First-principles data

Calculations on the Sr-Ca compound Sr2Ca [#164] with DFT-PBEsol yield a volume of 47.9 Å³/atom.